crystal & space group & case & functional & remark & result \\
\hline
C-type Y$_{2}$O$_{3}$ & - & complex formed by the hydrogen interstitial and hafnium substituting for yttrium (H$_{\mathrm{i}}$–Hf$_{\mathrm{Y}}$), charge +1, spin 1/2, on the Y site with 6 O at a mean 2.28 Å, about C1 symmetry, nucleus: O with 4 Y at 2.24 to 2.32 Å and 1 H at 2.55 Å, 2.55 Å from the atom with the most spin & DD-PBE0 on HSE06 geometries & this charge is never the stable one & isotropic ¹⁷O hyperfine coupling a -11.7 MHz; axial ¹⁷O hyperfine coupling b (A∥ = a + 2b) -7.57 MHz; quadrupole coupling eQVzz/h of ¹⁷O -1.05 MHz; net spin on the atom (in its Voronoi cell) 0.042 electrons \\
cleavage of the Si–N bond of the silicon nitride cluster model Si(OH)3-NHSi(OH)3 by H3PO4 in aqueous solution & - & 3 further explicit waters, etchant at 1 mol/L, an alternative to the lowest path found, associative path & LC-ωPBE-D3(BJ)/SMD//B3LYP-D4 & this method missed its lab check; ωB97M-V's Si-N barriers are far below those from measured etch rates & Gibbs energy barrier at 25 °C (largest rise from the reactants or any minimum reached first) 37.1 kJ/mol \\
clean Si(001)-2×1 & - & band of the Ge-Si stretch of SiH3 bonded to Ge (one mode per cell) at the reacting site after the step SiH4(g) → SiH3* + H* (at neighbouring atoms of two dimers in one row (bare Ge and bare Ge)), 2.4 nm² cell & r2SCAN+rVV10 & not checked against measurements; the product may have lower forms & infrared intensity (per cell, field normal to the surface) 0.0 km/mol \\
*SiCl$_{2}$F → *SiCl$_{2}$ + *F on the Co/Si-terminated CoSi$_{2}$(110) facet & - & - & optB88-vdW//rev-vdW-DF2 & the same calculation in rev-vdW-DF2 missed its lab check & activation barrier from the adsorbed reactant 0.46 eV \\
WF$_{6}$ adsorbed on bare tetragonal SrTiO$_{3}$(001) with SrO termination & - & associative (non-dissociative) adsorption at 0.83 nm⁻² & HSE06-D3//r2SCAN+rVV10 & not checked against measurements; the real surface's reconstruction is left out & adsorption energy (negative if bound) -4.67 eV \\
Ni1 Si1 & Pnma, No. 62 & Cl randomly substituted for Si, defect-to-lattice-site ratio 6.2:100, corresponding to 12% of the silicon positions & PBEsol & - & density of states at the Fermi level 0.35 states/(eV atom) \\
Mo(110), with half a layer of O in threefold hollows (2×1) & - & Cl atom (bonded to Mo; one of 3 alike) of intact adsorbed MoOCl4, coverage 0.89 per nm² & RPBE ΔSCF on r2SCAN+rVV10 geometries & its lab check passed, but had no case like this; partly dissociated, with a bond stretched by over 18%; at best metastable, as a reacted form is lower & core-level Cl 2p3/2 binding energy (from the Fermi level, calibrated to one measured line) 197.73 eV \\
a free-standing (-111) film of 6 cation layers cut from monoclinic (P21/c) Hf0.5Zr0.5O2 & - & Hf and Zr in alternate planes, with 2 H2O taken up on each face, doped with 2 Gd for Hf and 1 O vacancy per 44 Å² cell, dopants in the outermost cation layer at the face with the higher vacuum level before doping & r2SCAN+rVV10 & not checked against measurements; sensitive to the arrangement of H; the k-mesh can miss a band edge; 4f levels left out & ionisation energy (face with the higher vacuum level before doping) 5.10 eV; ionisation energy (face with the lower vacuum level before doping) 6.58 eV; electron affinity (face with the higher vacuum level before doping) 0.79 eV; electron affinity (face with the lower vacuum level before doping) 2.26 eV; calculated band gap (counting any surface states) 4.3 eV \\
single gold atom on the (110) face of aluminum & - & - & PBEsol & the same calculation in r2SCAN+rVV10 missed its lab check on barriers & hopping diffusion barrier in the easiest direction 0.623 eV; hopping diffusion barrier in the second easiest direction 1.168 eV; barrier for exchange with a surface atom 0.460 eV \\
bare (0001)-oriented cobalt surface & - & O atom (bonded to H and C) of intact adsorbed EtCOOH, adsorbed at a surface density of 1.19 × 10¹⁴ per cm² & RPBE ΔSCF on r2SCAN+rVV10 geometries & not checked against measurements & core-level O 1s binding-energy shift (relative to O bonded to H and C in gaseous EtCOOH, after adding the adsorbate-free surface's work function) -1.58 eV \\
bare β-Mo2N(001) & - & recoil ejection of N from the surface, kick along the outward normal to the N atom, which has 5 N-Mo bonds to the surface and is outermost, 1.44 nm² cell at 0 K, one trajectory after a recoil of 8.748 eV & r2SCAN molecular dynamics & - & force pulling the N back (at 5 fs) 3.38 eV/Å; force pulling the N back (at 10.57 fs) 4.68 eV/Å; force pulling the N back (at 16.21 fs) 4.95 eV/Å; force pulling the N back (at 25.56 fs) 2.44 eV/Å; force pulling the N back (at 39.62 fs) 0.93 eV/Å; force pulling the N back (at 56.46 fs) 0.29 eV/Å \\
baddeleyite-type HfO$_{2}$ & - & complex formed by an oxygen vacancy and magnesium substituting for hafnium (VO–MgHf), O site with Hf coordination number 3 and average bond distance 2.08 Å, supercell moment 1 μB for charge -1, 0 μB for charge -2, metastable atomic arrangement for charge -2 & HSE06 & - & transition level above valence band (-1/-2) 5.09 eV; transition level below conduction band (-1/-2) 0.63 eV \\